Calculations on coesite (silicon(IV) oxide) with r2SCAN yield a D_calc of 2.90 g/cc, a formation energy ΔE_cp relative to the most competing phases of 14 meV atom⁻¹ and a cohesive energy of the solid of 6.46 eV atom⁻¹. As measured, SiO2 (C2/c) has a density of 2270 kg/m³ (α tridymite) and a cohesive energy of 6.3685 eV per atom (coesite, 0 K). With r2SCAN, we obtain for Al6NbZr in Cmmm a D_calc of 4.34 g/cc, a formation energy ΔE_cp relative to the most competing phases of 28 meV atom⁻¹, a cohesive energy of the solid of 4.68 eV atom⁻¹ and a total DOS at the Fermi energy of 0.25 per eV per atom. Calculations on eta-phase Fe2Ti4O with r2SCAN yield a D_calc of 5.85 g/cc, a cohesive energy of the solid of 5.37 eV atom⁻¹ and a total DOS at the Fermi energy of 0.39 per eV per atom. Calculations on LaSc26Bi13 in P4mm with r2SCAN+rVV10 yield a D_calc of 6.70 g/cc, a formation energy ΔE_cp relative to the most competing phases of 36 meV atom⁻¹, a cohesive energy of the solid of 4.31 eV atom⁻¹ and a total DOS at the Fermi energy of 0.67 per eV per atom. With r2SCAN, we obtain for Ba4PbTi3O12 in Imm2 a D_calc of 6.65 g/cc, a formation energy ΔE_cp relative to the most competing phases of 6 meV atom⁻¹ and a cohesive energy of the solid of 5.98 eV atom⁻¹. With r2SCAN, we obtain for Sc2NbWC3H in R3m a D_calc of 7.37 g/cc, a formation energy ΔE_cp relative to the most competing phases of 3 meV atom⁻¹, a cohesive energy of the solid of 6.59 eV atom⁻¹ and a total DOS at the Fermi energy of 0.24 per eV per atom. Calculations on Ta5N9H2 in C2/m with r2SCAN yield a D_calc of 9.17 g/cc, a formation energy ΔE_cp relative to the most competing phases of 27 meV atom⁻¹ and a cohesive energy of the solid of 6.56 eV atom⁻¹. Calculations on ZnIrHf2 in Fm-3m with r2SCAN yield a D_calc of 14.46 g/cc, a formation energy ΔE_cp relative to the most competing phases of 118 meV atom⁻¹, a cohesive energy of the solid of 5.90 eV atom⁻¹ and a total DOS at the Fermi energy of 0.90 per eV per atom.